Computed values

[r2SCAN] hexagonal RbCdCO3F [P-6m2]: density = 4.50 g/cm³, energy above competing phases = 43 meV/atom, cohesive energy = 4.58 eV/atom
[r2SCAN+rVV10] orthorhombic MoO3·H2O [Cmc21]: density = 3.77 g/cm³, energy above competing phases = 0 meV/atom, cohesive energy = 4.81 eV/atom; vs measured: H2MoO4 (phase not stated): density = 3.112 g/cm³